DFT results

* ordered Si$_{2.5}$Ge$_{0.5}$N$_4$ (No. 6): PET-OMAD-S (machine-learned potential) formation energy -1.07 eV per atom
* ordered In$_{0.25}$Ga$_{0.75}$N (No. 6), +2% uniaxial deformation along [010]: PBE lattice constant a 5.366 Å, lattice constant b 3.367 Å, lattice constant c 5.717 Å, density 6.110 g/cm³, mean distance to the nearest neighbour 1.988 Å, shortest distance from Ga to its first shell of neighbours 1.928 Å
* Ge$_2$BiSbS$_5$ (No. 160): rev-vdW-DF2 formation energy -0.35 eV per atom
* Sr$_3$ZrTi$_2$O$_9$ (No. 164): MACE-MPA-0+D3(BJ) (machine-learned potential) shear modulus (Hill average) 100.5 GPa, Young's modulus (Hill average) 251.9 GPa, elastic constant C11 304.3 GPa, elastic constant C12 104.1 GPa, elastic constant C13 108.4 GPa, elastic constant C33 277.4 GPa
* BaSrRuTiO$_6$ (No. 129): LDA (remark: doubtful: it includes the strain energy of another functional's geometry) energy relative to the F-43m order 6.380 meV/atom
* PdAuAg$_6$ (No. 123), biaxially strained by -2.4% in the (001) plane: LDA density of states within about 0.2 eV of the Fermi level 0.214 states/eV per atom
* MgAgN (No. 62): PBEsol longest distance from Mg to its first shell of neighbours 2.232 Å
* Zr₄BNS₂ (P3̄m1, no. 164): PET-OMat-S (machine-learned potential) volume 15.7 Å³ per atom
* ScCu$_2$ (No. 139): PW91 (remark: without LO-TO splitting) highest zone-center phonon frequency 255 cm⁻¹
* Ti$_7$CrN$_8$ (No. 164): SevenNet-l3i5 (machine-learned potential) lowest optical phonon at the zone centre (negative if imaginary) 39.76 cm⁻¹
* ordered Zr$_{0.25}$Ti$_{0.75}$Si (No. 6): PET-OMAD-S (machine-learned potential) shear modulus (Hill average) 94.41 GPa, Young's modulus (Hill average) 232.0 GPa
* orthorhombic Ta$_3$N$_5$, biaxially strained by +1.6% in the (001) plane: PET-OMat-S (machine-learned potential) energy relative to the unstrained cell 9.632 meV/atom, mean in-plane stress, positive in tension 7.243 GPa
* Mo$_3$Mn$_3$IrAu (No. 6): LDA volume 13.3 Å³ per atom
* PdTa$_2$S$_3$Se$_3$, two-dimensional crystal, uniaxially strained in-plane by +1.2%, normal to a shortest lattice vector: PBEsol density of states within about 0.2 eV of the Fermi level 0.138 states/eV per atom
* LuRe6Sn6 (P6/mmm): PBE density of states within about 0.4 eV of the Fermi level 0.793 states/eV per atom
* W$_2$NbCrN$_4$ (No. 156): PBEsol formation energy -0.67 eV per atom
* C$_5$Si (No. 156), biaxially strained by -0.75% in the (0001) plane: r²SCAN hole mass (harmonic mean over directions) 0.504 m_e, energy relative to the unstrained cell 2.229 meV/atom, mean in-plane stress, positive in tension -6.271 GPa
* marcasite-type RuAs$_2$, biaxially strained by +1% in the (001) plane: PBE energy relative to the unstrained cell 3.993 meV/atom, mean in-plane stress, positive in tension 3.743 GPa
* BaSc2NbO6 (R32): SevenNet-l3i5 (machine-learned potential) lowest optical phonon at the zone centre (negative if imaginary) -220.2 cm⁻¹
* Ga$_4$As$_3$Bi (No. 25), (001)-plane biaxial strain: +1.5%, cell clamped out of plane: r²SCAN density of states within about 0.2 eV of the Fermi level 0.007 states/eV per atom, energy relative to the unstrained cell 4.663 meV/atom, mean in-plane stress, positive in tension 2.014 GPa
* Co$_3$NiSi$_8$ (No. 65), biaxially strained by -4.5% in the (001) plane: PBEsol density of states within about 0.4 eV of the Fermi level 0.254 states/eV per atom, mean in-plane stress, positive in tension -19.13 GPa
* Ni$_2$CN (No. 123), at the lattice parameters of V$_2$CN: PBE net magnetic moment 0.00 μB per atom
* TiW (No. 65), +3.6% [001] uniaxial strain, lateral dimensions fixed: PET-MAD-S 1.6 (machine-learned potential) (remark: without LO-TO splitting) highest zone-center phonon frequency 213 cm⁻¹
* Mo$_7$CrN$_8$ (No. 25): LDA density of states within about 0.4 eV of the Fermi level 0.465 states/eV per atom